DFT results

r2SCAN with HSE06 band edges gives FeSn on GaAs(110) (remark: this method failed its lab check) an electron barrier of 0.56 eV and a hole barrier of 0.67 eV.